First-principles data

Al(CH3)3Cl adsorbed on Rh(211) by rev-vdW-DF2 (remark: a pose with a barely broken bond is lower; some starts fell apart, so it may be short-lived) -> smallest bond length between C of the adsorbate and Rh of the surface 2.43 angstrom, smallest bond length between Cl of the adsorbate and Rh of the surface 2.40 angstrom, r_max(Al–C), adsorbate-internal bonds 2.06 angstrom, length of the Al–Cl bond in the adsorbed state 2.34 angstrom